{"formula": "Zr3HfSe4Te3S", "case": "nanosheet", "xc": "DFT (PBEsol)", "remark": "doubtful: the cell and its end members may not have kept one structure", "alloy formation energy referenced to the corresponding Hf4Se4Te3S and Zr4Se4Te3S sheets [meV atom⁻¹]": -0.799}
{"formula": "AgSe3", "sg": "Im-3m", "xc": "PET-OMAD-S (machine-learned potential)", "enthalpy of formation [eV atom⁻¹]": -0.01}